{"formula": "MgZnO2", "sg": "Pmmn", "case": "-1.5% biaxial strain in the (100) plane", "xc": "DFT (r2SCAN)", "cell volume per atom [Å³ per atom]": 9}